Computed values

1. Ti3Pt (Pm-3n): SevenNet-0 (machine-learned potential) ΔE_f -0.67 eV per atom
2. Ba2V2Se2OF2 (I4/mmm), -1.5% uniaxial strain along [100]: r²SCAN+D3(BJ) (remark: not the ground state) V/N 19.0 Å^3/atom